First-principles data

At the RPBE level, Sn-for-Ni substitution at the Σ5 (310)[001] symmetric tilt grain boundary in NiAl of CsCl type (solute coverage of one atom per 0.78 nm²) (remark: not checked against measurements) shows a segregation energy from a substitutional site in bulk NiAl (negative if bound) (most stable site) of -1.67 eV.